We ran DFT-PBEsol on an isolated sheet of ZrSeTe (uniaxially strained in-plane by -2%, normal to a shortest lattice vector) (remark: doubtful) and found that its WF is 4.92 eV.
When an isolated sheet of HfZrSeS3O2 (in-plane strain: +1%, biaxial) is calculated with HSEsol, the calculated band gap is 2.39 eV.
When tetragonal barium niobium tin oxide Ba2NbSnO6 in P4/mmm, no. 123 is calculated with MACE-MPA-0 (machine-learned potential), the shear modulus (VRH average) is 74.50 GPa, the isotropic Young's modulus in the Voigt–Reuss–Hill (VRH) scheme is 181.9 GPa, the Poisson's ratio νH in the Hill approximation is 0.221, the polycrystalline longitudinal sound velocity is 5.635 km/s, the polycrystalline shear wave velocity is 3.374 km/s and the θD from the mean sound velocity is 452.9 K.
When tetragonal intermetallic FeCoPt6 in P4mm, no. 99 is calculated with DFT-PBE, the total magnetic moment per atom is 0.00 μ_B/atom.